| Compound | Symmetry | Case | Functional | Remark | Result |
|---|---|---|---|---|---|
| monoclinic Hf2ZrS2Se4 | C2/m, monoclinic | ultrathin sheet, 1-layer-thick film | r²SCAN+D3(BJ) | - | hole effective mass (harmonic mean over directions) 0.214 mₑ |
| rock-salt HfN | - | chlorine replacing nitrogen, 1 out of 27 | SCAN+rVV10 | - | mean density of states in a window of roughly ±0.4 eV centred on E_F 0.311 states/eV per atom |
| (110) orthorhombic Ba3Ag5 surface | Cmcm, orthorhombic | 8.9-Å-thick slab | DFT-PBEsol | - | average nearest-neighbor distance 2.939 Å; film thickness (nucleus to nucleus) 7.883 Å; closest atom–atom distance 2.741 Å |
| TiCo3Al2 | Cmmm | - | DFT-r2SCAN | - | mean density of states in a window of roughly ±0.4 eV centred on E_F 0.370 states/eV per atom; spin polarisation of the electronic states near the Fermi level 56.29 %; maximum local spin moment 0.677 μB |
| monoclinic PbGeP2O8 | C2/c, monoclinic | indium replacing germanium, 1 out of 4 | DFT-r2SCAN | - | total magnetization of the cell 1 μB; maximum local spin moment 0.099 μB |
| hexagonal Ca2NI | P6_3/mmc, hexagonal | strontium replacing calcium, 1 out of 16 | DFT-HSE06 | doubtful: it includes the strain energy of another functional's geometry | substitution energy 0.26 eV |
| triclinic RbSbS2 | P-1, triclinic | - | DFT-PBEsol | - | ΔH_f -0.74 eV/atom |
| Nb2PtSi2 | C2/m | - | HSE12s | doubtful: the average over energy may be far from the value at the Fermi level itself, and can even change the other way | mean density of states in a window of roughly ±0.4 eV centred on E_F 0.277 states/eV per atom |
| BaRhIrSn2 | I-4m2 | (100) surface, 4.4 Å film | DFT-PBEsol | - | workfunction 3.73 eV |
| (10-11) hexagonal YNi6Ge6 surface | P6/mmm, hexagonal | 11.5-Å-thick slab | DFT-PBEsol | - | surface energy γ 1.41 J/m² |
| (100) tetragonal YScTe surface | P4/nmm, tetragonal | 8.4-Å-thick slab | DFT-HSE06 | doubtful: it includes the strain energy of another functional's geometry | surface energy γ 0.85 J/m² |
| MgNiSi | Pnma | (010) surface, 11.9 Å film | DFT-HSE06 | - | mean density of states in a window of roughly ±0.2 eV centred on E_F 0.299 states/eV per atom |
| hexagonal Sc3RuCoAlGa3 | P-6, hexagonal | - | DFT-r2SCAN | - | ΔH_f -0.58 eV/atom |
| tetragonal Pd4AuIn3 | P4/mmm, tetragonal | - | DFT-r2SCAN | - | computed band gap E_g 0.00 eV |
| trigonal Y2SSeH2 | P-3m1, trigonal | neutral sulfur-site vacancy, 24 atoms/cell | r²SCAN+rVV10 | - | computed occupied-unoccupied gap 1.014 eV |
| (010) orthorhombic V5Si surface | Cmmm, orthorhombic | 18.3-Å-thick slab | DFT-HSE06 | - | workfunction 5.07 eV |
| CsAuTe2Se | C2/c | (110) surface, 11.6 Å film | DFT-PBEsol | - | ionization potential 3.95 eV |
| (100) orthorhombic In2AlSb3 surface | Pmmn, orthorhombic | 5.0-Å-thick slab | DFT-PBEsol | - | surface energy γ 0.36 J/m² |
| α-SnF2 | C2/c | neutral H interstitial, 48-atom cell | DFT-HSE06 | doubtful: a hybrid seldom loses a moment, so this one has probably kept a false state from its start | computed largest energy gap near the Fermi level 3.015 eV; computed occupied-unoccupied gap 0.000 eV; total magnetization of the cell 0.000 μB; maximum local spin moment 0.000 μB |
| (001) orthorhombic TiNb5Mo6 surface | Immm, orthorhombic | 6.8-Å-thick slab | DFT-HSE06 | - | mean density of states in a window of roughly ±0.2 eV centred on E_F 0.927 states/eV per atom |
| MgPbSnS3 | P3m1 | (11-20) surface, 7.9 Å film | DFT-HSE06 | - | computed min. direct gap 2.183 eV |
| monoclinic NbOBrI2 | C2, monoclinic | - | DFT (LDA) | doubtful: it includes the strain energy of another functional's geometry | ΔH_f -1.78 eV/atom |
| (100) triclinic Ni2SeTe2 surface | P-1, triclinic | 10.9-Å-thick slab | DFT-PBEsol | - | mean density of states in a window of roughly ±0.2 eV centred on E_F 0.620 states/eV per atom |
| (10-10) hexagonal ScCo2 surface | P6_3/mmc, hexagonal | 4.1-Å-thick slab | DFT-PBEsol | - | workfunction 3.41 eV |